First-principles data

Al on Zn's site near the interface of amorphous Al2O3 on amorphous InGaZn4O7, 6.9 Å into the amorphous InGaZn4O7 from interface 2, at a site bonded to 4 O by HISS (remark: one site in one model; shallow levels aren't counted) -> stable charge across the gap of amorphous InGaZn4O7 1 e